Calculated properties

a single Co adatom on two layers of pseudomorphic Zn on Cu(111) was studied in transition-state theory on r²SCAN+rVV10 (remark: not checked against measurements; the added element's arrangement is assumed; only a scale, as the barrier is under 3 kT), where its rate constant k$_{hop}$(25 °C) per path, easiest direction equals 5.1e+11 s⁻¹, its rate constant k$_{hop}$(100 °C) per path, easiest direction equals 6.8e+11 s⁻¹, its rate constant k$_{hop}$(250 °C) per path, easiest direction equals 9.6e+11 s⁻¹ and its rate constant k$_{hop}$(400 °C) per path, easiest direction equals 1.2e+12 s⁻¹.
Within r²SCAN ΔSCF on r²SCAN+rVV10 geometries, an O atom (bonded to S, and to Hf of the surface; one of 2 alike) of intact adsorbed SO2 on hydroxylated monoclinic HfO2(-111), with 2.3 terminal OH and 2.3 bridging OH per nm² (coverage 0.76 per nm²) (remark: not checked against measurements) is found to have an O 1s core-level shift (CLS) from the line of O bound to S in gas-phase SO$_2$ of -3.10 eV, an initial-state contribution to the O 1s core-level shift relative to O bonded to S in gas-phase SO$_2$ of -1.20 eV and a final-state contribution to the O 1s core-level shift relative to O bonded to S in gas-phase SO$_2$ of -1.90 eV.
Within harmonic transition-state theory on RPBE//rev-vdW-DF2, the reaction Ti(N(CH3)2)3(Cp)* → Ti(N(CH3)2)2(Cp)* + N(CH3)2* on Si-terminated C54-TiSi2(111) precovered with 8.8 Cl per nm² (surface cell area 1.82 nm²) (remark: the surface itself rearranges; counts from the reactant's rearranged layer; the top may be too high, as its layer is in a higher form than the reactant's; may include a further rebuilding of the surface; any barrier to entering the layer is left out; may be too fast, as any rise to the separated fragments isn't counted) is found to have a common logarithm of the reaction probability per surface collision from the gas phase at 300 °C, layer blocking not included of -34.6.
Within DD-r²SCAN, a W–vacancy defect pair (WIn–VGa) in ZnGaInO$_4$ (P2/m) (cation-ordered structure, In site coordinated by 6 O, average distance 2.19 Å, total magnetic moment 2 μB for q = +2 and 1 μB for q = +1) (remark: from an extrapolated curve; such barriers missed their lab check, and real ones can be far lower) is found to have a classical electron-capture energy barrier from the crossing of the configuration-coordinate curves, initial charge +2 of 0.35 eV and a height of the crossing point above the initial-state minimum in the configuration coordinate diagram, hole capture at q = +1 of 0.04 eV.
BH$_2$OC(CH$_3$)(CHC(CH$_3$)(O))* on Rh(100) was studied in rev-vdW-DF2 (remark: a lower, chelated state may have been missed; some starts fell apart, so it may be short-lived), where its change in zero-point energy upon adsorption equals -0.16 eV, its net QTAIM charge on the adsorbate equals -0.48 e, its work-function difference between the surface with and without the adsorbate, one adsorbate per 1.16 nm² equals -0.64 eV and its highest harmonic vibrational frequency of the adsorbate equals 3051 cm^-1.
the reaction Co(iPr-dad)2* → Co(CH3CH(CH3)NCHCNCH(CH3)CH3)(iPr-dad)* + H* on Co/Si-terminated CoSi(100) precovered with 0.6 iPr-dad per nm² (1.56 nm² cell, iPr-dad: 1,4-diisopropyl-1,4-diazabutadiene) was studied in optB88-vdW//rev-vdW-DF2 (remark: the same calculation in rev-vdW-DF2 missed its lab check on clean surfaces' barriers), where its transition-state energy relative to the adsorbed reactant equals 0.63 eV and its change in transition-state energy from the clean surface, with both energies relative to the gas equals -0.19 eV.
Within DD-PBE0 on HSE06 geometries, a Ga–Ga defect pair (GaMg–GaMg) in periclase (MgO) (charge -1, spin 1/2, about C2h symmetry, nucleus: Mg with 6 O at 2.01 to 2.12 Å, 4.45 Å from the atom with the most spin, mean of 2 alike) (remark: this charge is never the stable one) is found to have a C$_Q$(²⁵Mg) of -5.45 MHz and a Voronoi spin population of the atom of 0.004 electrons.
The band of the Ge-H stretch of GeH bonded to three Ge (one mode per cell) beside the reacting site before the step SiH3CH3(g) → SiH2CH3* + H* (at two bonded surface atoms (bare Ge and bare Ge)) on Ge(110) slab with H atoms on the remaining surface sites (cell area 1.4 nm²) was studied in DFT (PBEsol), where its mean bond distance of the stretching bonds equals 1.558 Å.
An In atom (bonded to 5 O; 2.85 Å from the defect) at an O vacancy holding one H (charge -1; as H on metal; the missing O was bonded to 3 In; nearest metals In at 1.7 Å, In at 2.0 Å, In at 2.3 Å, In at 2.9 Å and Zn at 3.4 Å) in a-In-Zn-O (cation ratio In:Zn = 5:1) was studied in LAK on r²SCAN geometries (remark: such values missed their lab check, which had only other elements; a learned potential made the glass; the structure isn't a minimum in HSE06; it may ionize in a larger cell; metals trap two of the electrons, and in HSE06 such forms are almost never as stable as charge +1), where its ¹¹⁵In quadrupolar coupling constant C_Q equals -166 MHz.
Within r2SCAN meta-GGA, a Ga atom (bonded to 4 O; to 5 O without the defect; 2.40 Å from the defect) at an O vacancy (charge 0; the missing O was bonded to 3 In and 1 Ga; nearest metals In at 1.7 Å, In at 2.0 Å, In at 2.4 Å, Ga at 2.4 Å and Ga at 3.4 Å) in a-In-Ga-O (cation ratio In:Ga = 1:1) (remark: such values missed their lab check; a learned potential made the glass) is found to have a gallium-71 quadrupolar coupling C_Q of 12.0 MHz and a quadrupolar asymmetry of 0.39.
MgZnO$_2$ (Pmc21) with 6.25% of the Mg sites occupied by Sb (1.3×10²¹ cm⁻³) (ordered alloy host, neutral periodic dopants, undoped r2SCAN lattice kept, Wyckoff site symmetry m, no SOC) was studied in r2SCAN meta-GGA (remark: not checked against measurements; another form is close in energy, and other methods may prefer it), where its doping-induced valence band edge shift (aligned at the host cores) equals -0.035 eV, its band-unfolding weight of the VBM state equals 87 %, its Sb-projected weight of the valence-band edge equals 0.1 %, its CBM shift upon doping, with host-core alignment equals 0.293 eV, its spectral weight retained by the conduction band edge equals 79 % and its antimony character of the conduction band edge equals 9.4 %.
Within HSE06 on r²SCAN geometries, a Ga atom (bonded to 5 O at 1.88 to 2.16 Å) in amorphous In-Ga-Zn oxide (In:Ga:Zn = 2:1:1) (defect-free, quenched sample 8) (remark: such values missed their lab check; a learned potential made the glass) is found to have a gallium-71 quadrupolar coupling C_Q of 11.6 MHz.
Within rev-vdW-DF2, the band of the symmetric Hf-N stretch of NH2 bonded to Hf (one mode per cell) at the reacting site after the step N-H* + N-Hf(NH2)3* → (N)2Hf(NH2)2* + NH3 (earlier: HfCl4 binds at N-H and loses Cl as HCl, then NH3 replaces the grafted group's Cl with NH2, releasing HCl (three times)) on AlN(10$\bar{1}$0) with NH$_2$ and H coadsorbed one per site on all first-layer Al and N atoms respectively (cell area 0.9 nm²) (remark: the product may have lower forms) is found to have a mean bond distance of the stretching bonds of 2.076 Å.
Within binary-encounter-Bethe (BEB) theory on G0W0 levels//ωB97X-D3(BJ), gaseous Zr(GeH3)Cl3 (name: trichloro(germyl)zirconium) (remark: not checked against measurements) is found to have a Maxwellian electron-impact ionization rate coefficient at T$_e$ = 2 eV of 4.6e-16 m³/s, a Maxwellian electron-impact ionization rate coefficient at T$_e$ = 3 eV of 4.2e-15 m³/s, a Maxwellian electron-impact ionization rate coefficient at T$_e$ = 5 eV of 2.8e-14 m³/s and a Maxwellian electron-impact ionization rate coefficient at T$_e$ = 10 eV of 1.5e-13 m³/s.
wurtzite Zn0.67Mg0.33O with Zr on 4.17% of the cation sites and compensating vacancies on 4.17% of the cation sites (stress-free, one quasi-random Zn28Mg16Zr2O48 cell, uniform polarization reversal through the layered hexagonal structure) was studied in DFT-LDA (remark: the same calculation in r2SCAN+rVV10 missed its lab check; real films switch at far lower fields), where its theoretical intrinsic coercivity from the steepest slope of the polarization-reversal path, forward equals 5.8 MV/cm and its backward-switching intrinsic E$_c$, from the steepest gradient of the energy–polarization path equals 6.3 MV/cm.
the elementary step CHCHCHCHCCH* → CHCHCH* + CHCCH* on HfN(100) with mixed Hf/N termination was studied in rev-vdW-DF2, where its d(C–C) at the saddle point for the bond being cleaved equals 2.22 Å, its ν$_{imag}$ of the transition state (magnitude, slab frozen) equals 390 cm^-1, its net charge on the adsorbate at the saddle point (Bader partitioning) equals -2.23 e and its zero-point energy correction to the forward activation energy equals -0.12 eV.